DFT results

DFT (LDA) gives trigonal ordered AlP0.5As0.5 (P3m1, no. 156) a calculated band-gap energy of 1.6 eV.